Simulation summary

crystal; system; method; remark; ¹⁷O QCC (C_Q) [MHz]
amorphous InGaZnO4 of low density (4.75 g/cm³); O atom (bonded to 3 In at 2.06 to 2.12 Å), defect-free, quenched sample 1; r²SCAN with semicore states; "such values missed their lab check; a learned potential made the glass"; 3.81